formula	space group	system	functional	remark	isotropic ²⁷Al hyperfine coupling a [MHz]	axial ²⁷Al hyperfine coupling b (A∥ = a + 2b) [MHz]
alpha-Al2O3	R-3c	Ge on Al's site next to Si on Al's site, charge -1, spin 1/2, about C3 symmetry, nucleus: Al with 6 O at 1.84 to 2.01 Å, 4.47 Å from the atom with the most spin, mean of 3 alike	HSE06	this charge is never the stable one; the isotropic part lacks core polarization	5.32	0.57
wurtzite aluminium nitride	-	N-site S neighboring Al-site Be, charge +1, spin 1/2, about Cs symmetry, nucleus: Al with 4 N at 1.89 to 1.90 Å, 2.85 Å from the atom with the most spin	PBEsol on HSE06 geometries	the isotropic part lacks core polarization	7.01	0.46